Calculated properties

C-doped cubic BN (F-43m) with 1.56% of the N sites substituted (1.3×10²¹ cm⁻³) (periodic array of neutral dopants, at the undoped r2SCAN lattice, a competing form, site symmetry -43m) was studied in r²SCAN (remark: not checked against measurements), where its energy relative to the preferred configuration with 3m site symmetry equals 0.06 eV, its avg. NN bond length at the C atom equals 1.568 Å and its displacement of the C atom from its ideal lattice site equals 0.00 Å.